Sr3CaPtO6 [R-3c], conduction-band electrons
functional: HSE06 + spin-orbit coupling
thermoelectric power at 900 K and a carrier density of 1e+18 cm⁻³: -850 μV/K
thermoelectric power at 900 K and a carrier density of 1e+19 cm⁻³: -651 μV/K
thermoelectric power at 900 K and a carrier density of 1e+20 cm⁻³: -453 μV/K
thermoelectric power at 900 K and a carrier density of 1e+21 cm⁻³: -253 μV/K

Sn2GeF6 [P-1], conduction-band electrons
functional: r2SCAN + spin-orbit coupling
thermoelectric power at 900 K and a carrier density of 1e+18 cm⁻³: -684 μV/K
thermoelectric power at 900 K and a carrier density of 1e+19 cm⁻³: -486 μV/K
thermoelectric power at 900 K and a carrier density of 1e+20 cm⁻³: -291 μV/K
thermoelectric power at 900 K and a carrier density of 1e+21 cm⁻³: -112 μV/K

BaCaGe [Pnma], valence-band holes
functional: HSE06 + spin-orbit coupling
thermoelectric power at 900 K and a carrier density of 1e+18 cm⁻³: -170 μV/K
thermoelectric power at 900 K and a carrier density of 1e+19 cm⁻³: 375 μV/K
thermoelectric power at 900 K and a carrier density of 1e+20 cm⁻³: 338 μV/K
thermoelectric power at 900 K and a carrier density of 1e+21 cm⁻³: 159 μV/K

TmMgGa [P-62m], electrons
functional: r2SCAN + spin-orbit coupling
remark: The undoped crystal's own electrons and holes change the coefficient by 10 μV/K or more up to 10²¹ per cm³ at 300 K, up to 10²¹ at 600 K and up to 10²¹ at 900 K, and the second set's often at heavier doping and lower temperature too. Those values hang on the overlap, and on giving electrons and holes the same relaxation time. r2SCAN can close a real gap. In the DFT code and without spin-orbit coupling, HSE06 gives these bands no gap
thermoelectric power at 900 K and a carrier density of 1e+18 cm⁻³: -38 μV/K
thermoelectric power at 900 K and a carrier density of 1e+19 cm⁻³: -39 μV/K
thermoelectric power at 900 K and a carrier density of 1e+20 cm⁻³: -42 μV/K
thermoelectric power at 900 K and a carrier density of 1e+21 cm⁻³: -55 μV/K

TlGaSe2 [I4/mcm], valence-band holes
functional: HSE06 + spin-orbit coupling
thermoelectric power at 900 K and a carrier density of 1e+18 cm⁻³: 266 μV/K
thermoelectric power at 900 K and a carrier density of 1e+19 cm⁻³: 401 μV/K
thermoelectric power at 900 K and a carrier density of 1e+20 cm⁻³: 214 μV/K
thermoelectric power at 900 K and a carrier density of 1e+21 cm⁻³: 62 μV/K

Ca2P2Se6 [P2_1/c], valence-band holes
functional: r2SCAN + spin-orbit coupling
thermoelectric power at 900 K and a carrier density of 1e+18 cm⁻³: 777 μV/K
thermoelectric power at 900 K and a carrier density of 1e+19 cm⁻³: 579 μV/K
thermoelectric power at 900 K and a carrier density of 1e+20 cm⁻³: 380 μV/K
thermoelectric power at 900 K and a carrier density of 1e+21 cm⁻³: 181 μV/K

Ca(SCN)2·2H2O [Pnma], conduction-band electrons
functional: r2SCAN + spin-orbit coupling
thermoelectric power at 900 K and a carrier density of 1e+18 cm⁻³: -798 μV/K
thermoelectric power at 900 K and a carrier density of 1e+19 cm⁻³: -599 μV/K
thermoelectric power at 900 K and a carrier density of 1e+20 cm⁻³: -401 μV/K
thermoelectric power at 900 K and a carrier density of 1e+21 cm⁻³: -207 μV/K

Hg3Te2Cl2 [I2_13], valence-band holes
functional: r2SCAN + spin-orbit coupling
thermoelectric power at 900 K and a carrier density of 1e+18 cm⁻³: 828 μV/K
thermoelectric power at 900 K and a carrier density of 1e+19 cm⁻³: 629 μV/K
thermoelectric power at 900 K and a carrier density of 1e+20 cm⁻³: 431 μV/K
thermoelectric power at 900 K and a carrier density of 1e+21 cm⁻³: 231 μV/K

Ba2La2ZnW2O12 [R-3], holes
functional: HSE06 + spin-orbit coupling
thermoelectric power at 900 K and a carrier density of 1e+18 cm⁻³: 828 μV/K
thermoelectric power at 900 K and a carrier density of 1e+19 cm⁻³: 629 μV/K
thermoelectric power at 900 K and a carrier density of 1e+20 cm⁻³: 431 μV/K
thermoelectric power at 900 K and a carrier density of 1e+21 cm⁻³: 233 μV/K

pseudocubic Si3P4 [P-43m], electrons
functional: HSE06 + spin-orbit coupling
thermoelectric power at 900 K and a carrier density of 1e+18 cm⁻³: -483 μV/K
thermoelectric power at 900 K and a carrier density of 1e+19 cm⁻³: -444 μV/K
thermoelectric power at 900 K and a carrier density of 1e+20 cm⁻³: -254 μV/K
thermoelectric power at 900 K and a carrier density of 1e+21 cm⁻³: -107 μV/K

ThAgPO [P4/nmm], holes
functional: r2SCAN + spin-orbit coupling
remark: The undoped crystal's own electrons and holes change the coefficient by 10 μV/K or more up to 10¹⁸ per cm³ at 300 K, up to 10¹⁹ at 600 K and up to 10¹⁹ at 900 K, and the second set's often at heavier doping and lower temperature too. Those values hang on the gap, and on giving electrons and holes the same relaxation time. r2SCAN usually makes a gap too narrow. HSE06 gives these bands a gap of 0.30 eV
thermoelectric power at 900 K and a carrier density of 1e+18 cm⁻³: 2 μV/K
thermoelectric power at 900 K and a carrier density of 1e+19 cm⁻³: 76 μV/K
thermoelectric power at 900 K and a carrier density of 1e+20 cm⁻³: 161 μV/K

ZnAl2O4 spinel [Fd-3m], conduction-band electrons
functional: r2SCAN + spin-orbit coupling
thermoelectric power at 900 K and a carrier density of 1e+18 cm⁻³: -511 μV/K
thermoelectric power at 900 K and a carrier density of 1e+19 cm⁻³: -315 μV/K
thermoelectric power at 900 K and a carrier density of 1e+20 cm⁻³: -138 μV/K